Q: What does GFN1-xTB (tight binding) give for C3Ge2Si4Sn (P3m1, trigonal)?
A: The density of states within about 0.2 eV of the Fermi level is 0.085 states/eV per atom.

Task: estimate the rVV10 result for PtZnSi (F-43m).
Answer: density of states within about 0.2 eV of the Fermi level 0.393 states/eV per atom and mean Fermi velocity 10.02 10⁵ m/s

Q: What does GGA-PBE give for C4Nb3Zr3 (P-3m1, trigonal) (P = 5 GPa)?
A: The density of states within about 0.2 eV of the Fermi level is 0.458 states/eV per atom.

Q: What does GGA-PBEsol give for NaCl-type AsGa (same cell size and shape as AlAs)?
A: The density of states within about 0.2 eV of the Fermi level is 0.520 states/eV per atom and the mean Fermi velocity is 9.641 10⁵ m/s.